Simulation summary

When interstitial-type H defect near the interface of an orthorhombic HfO2(100) layer on non-crystalline SiO2 (depth of 0.9 Å in amorphous SiO2 from interface 1, 1 O neighbor(s) in charge state +1, 1 Si neighbor(s) in charge state -1) is calculated with TASK (remark: one site in one model; the same calculation in HSE06 missed its lab check), the (+1/-1) charge transition level above the VBM of orthorhombic HfO2 is 3.34 eV.

We ran r²SCAN on an O vacancy near the interface of orthorhombic HfO2(100) on amorphous Al2O3 (0.1 Å into the amorphous Al2O3 from interface 2, at a site bonded to 2 Al + 2 Hf) (remark: one site in one model; a metastable level in HSE06; the same calculation in HSE06 missed its lab check) and found that its (+1/0) charge transition level above the VBM of orthorhombic HfO2 is 3.39 eV.